1. thermal atomic layer deposition of tungsten on W(110) from alternating pulses of WF₆ and AlH₃(N(CH₃)₃), doses: 10 Pa for 2 s then 100 Pa for 10 s, with 5 s purges: a mean-field microkinetic model on r2SCAN+rVV10//rev-vdW-DF2 (worse than guessing on published processes) (remark: this model missed its lab check; some by-products' volatility is assumed; saturation is unsure, as dense layers rebuild the surface; no growth of W, with solid AlF3 favoured; that may be false, as this functional puts deposition too far uphill; the co-reactant alone keeps depositing its own metal; a gap in growth may be false, as a full layer can jam in the model) net growth per cycle (GPC) of W at 200 °C 0.00 atoms/nm², net growth per cycle (GPC) of W at 300 °C 0.00 atoms/nm², net growth per cycle (GPC) of W at 400 °C 0.00 atoms/nm²